{"compound": "lanthanum-doped zinc blende GaN, 33.3 at.% on the cation sublattice", "system": "0 GPa, Ga32La16N48 quasirandom supercell, single configuration", "method": "DFT (r2SCAN)", "remark": "not checked against measurements; sensitive to the k-mesh or electronic state", "total energy relative to the wurtzite structure [meV per formula unit]": 40.6}
{"compound": "interstitial O near the interface of amorphous Al2O3 on amorphous InGaZnO4", "system": "0.5 Å into the amorphous InGaZnO4 from interface 1, bonded to 1 O at charge +2, bonded to 2 Ga + 1 Zn at charge -2", "method": "hybrid DFT (HSE06)", "remark": "one site in one model; includes a wider rearrangement of the stack; the defect moves or rebonds away from this site; not converged with the cell's size; this method missed its lab check", "0/-2 CTL referenced to the VBM of amorphous InGaZnO4 [eV]": 1.50, "E_CBM(a-InGaZnO4) − ε(0/-2) [eV]": 1.12, "0/-2 CTL referenced to the VBM of amorphous Al2O3 [eV]": 1.11, "E_CBM(a-Al2O3) − ε(0/-2) [eV]": 4.33}
{"compound": "low-density a-InGaZnO4 (ρ = 4.75 g/cm³)", "system": "O atom (bonded to 1 In and 2 Zn; 2.94 Å from the defect) at interstitial H (charge -1; as H on metal; nearest metals Zn at 1.7 Å, In at 1.9 Å, In at 3.4 Å, Zn at 3.5 Å and Ga at 3.5 Å)", "method": "DFT (r2SCAN)", "remark": "such values missed their lab check; a learned potential made the glass; usually not the lowest form at this charge; includes a lasting rearrangement of the glass", "¹⁷O NMR quadrupolar coupling parameter C_Q [MHz]": 5.13, "electric field gradient asymmetry parameter": 0.67}
{"compound": "gas-phase reaction NH3 + SiF(OSiH3)3 → HF + Si(NH2)(OSiH3)3", "system": "second reactant: a molecular model of a fluoride; surface modeled: silica", "method": "ωB97X-D3(BJ)", "activation entropy ΔS‡ at 298 K and 1 bar for the singlet pathway from isolated reactants [J/(mol K)]": -169.2, "ZPE contribution to ΔH‡ relative to the separated reactants on the singlet surface [kJ/mol]": 10.8}